| compound | case | functional | remark | result |
|---|---|---|---|---|
| a single Ag adatom at a B step (with a triangular microfacet) of Re(0001) | - | transition-state theory on RPBE with r2SCAN+rVV10's prefactor | the same calculation in r2SCAN+rVV10 missed its lab check on barriers; only a scale, as the barrier is under 3 kT | on-terrace surface-diffusion hopping rate per path at 25 °C 8.2e+10 s⁻¹; on-terrace surface-diffusion hopping rate per path at 100 °C 1.4e+11 s⁻¹; on-terrace surface-diffusion hopping rate per path at 250 °C 2.7e+11 s⁻¹; on-terrace surface-diffusion hopping rate per path at 400 °C 3.8e+11 s⁻¹ |
| monoclinic HfO2 | zirconium-for-hafnium substitution complexed with an interstitial copper atom, 0 charge state, S = 1/2, symmetry close to C1 | DD-PBE0 on HSE06 geometries | this charge is never the stable one | net spin magnetization summed over all Cu sites 0.24 electrons; net spin magnetization summed over all Hf sites 0.17 electrons; net spin magnetization summed over all O sites 0.33 electrons; net spin magnetization summed over all Zr sites 0.25 electrons |